Computed values

Compound & Case & Method & Remark & NQCC C_Q for ¹⁷O [MHz] \\
\hline
low-density a-InGaZnO$_4$ (ρ = 5.53 g/cm³) & O atom (bonded to 1 In, 1 Ga and 1 Zn at 1.81 to 2.16 Å), defect-free, melt-quenched sample 7 & LAK on r²SCAN geometries & such values missed their lab check; a learned potential made the glass & 5.11 \\